First-principles data

1. HfSe3 (P21/m): HSE06+D3 calculated bandgap 0.64 eV [experimental value: optical gap 1.02 eV (ZrSe3 type, diffuse reflectance spectroscopy)]
2. Tm7IrS5 (Cmc21): HSE06 hybrid DFT (remark: 4f levels left out) calculated bandgap 0.00 eV
3. TbPd5In2 (I4/mmm): r2SCAN meta-GGA (remark: 4f levels left out) calculated bandgap 0.00 eV
4. MnVO4 (Imma): HSE06 hybrid DFT calculated bandgap 2.55 eV
5. SmNiIr (Imma): r2SCAN meta-GGA (remark: 4f levels left out) calculated bandgap 0.00 eV
6. In2Se2S (Cc): HSE06 hybrid DFT calculated bandgap 1.96 eV
7. Ag2BeSnS4 (I-42m): r2SCAN meta-GGA calculated bandgap 0.79 eV
8. AlSb (aluminum antimonide) (F-43m): DD-r2SCANH with spin-orbit coupling calculated bandgap 1.68 eV [experimental value: band gap 1.6 eV (zincblende, 0 K)]
9. CdZn2O3 (Cmc21): G0W0 with spin-orbit coupling calculated bandgap 1.96 eV
10. Sc4PtTe (Pnma): HSE06 hybrid DFT calculated bandgap 0.00 eV
11. La7InAl7SbO24 (P1): r2SCANh calculated bandgap 5.17 eV
12. Na6ZnO4 (P63mc): HSE06 hybrid DFT calculated bandgap 3.22 eV
13. BaSn2O3 (C2/c): r2SCAN meta-GGA calculated bandgap 1.38 eV
14. Li4Fe3Ti3Nb2O16 (P1): HSE06 hybrid DFT calculated bandgap 1.64 eV
15. inverse spinel zinc orthostannate (Imma): HSE06 hybrid DFT calculated bandgap 2.82 eV
16. SrAg5In7 (Imm2): r2SCAN+rVV10 calculated bandgap 0.00 eV
17. CaSbF5 (Cc): HSE06 hybrid DFT calculated bandgap 6.05 eV
18. Pd2P2O7 (palladium pyrophosphate) (C2/c), start: r²SCAN: GW (G0W0 from r2SCAN) calculated bandgap 2.96 eV
19. HfTi2As (P42/n): DFT (PBEsol) calculated bandgap 0.00 eV
20. Zn2GeS4 (I-4): HSE06 hybrid DFT calculated bandgap 3.10 eV
21. NiSn15Te16 (R3m): HSE06 hybrid DFT calculated bandgap 0.00 eV
22. β-strontium imide: HSE06 hybrid DFT calculated bandgap 3.17 eV
23. GdYGa2O6 (Pmc21): HSE06 hybrid DFT calculated bandgap 5.76 eV
24. Li2CdGeO4 (Pmn21): HSE06 hybrid DFT calculated bandgap 4.20 eV
25. KPrSiSe4 (P21): HSE06 hybrid DFT (remark: 4f levels left out) calculated bandgap 3.02 eV
26. Ti47WIn16 (Cm): r2SCAN meta-GGA calculated bandgap 0.00 eV
27. orthorhombic neodymium orthoferrite: HSE06 hybrid DFT (remark: 4f levels left out) calculated bandgap 3.62 eV [experimental value: optical gap 2.06 eV (orthorhombic)]
28. Na2PdBr6 (P21/c): r2SCAN+rVV10 calculated bandgap 1.25 eV
29. Ca3Pd4P4 (Pmmm): r2SCAN meta-GGA calculated bandgap 0.00 eV
30. DyMgIn (P-62m): r2SCAN meta-GGA (remark: 4f levels left out) calculated bandgap 0.00 eV
31. LuInO3 (Ibca): DD-RSH-CAM with spin-orbit coupling calculated bandgap 4.79 eV
32. Zn16ZrGe8Si7N32 (P1): r2SCANh calculated bandgap 3.91 eV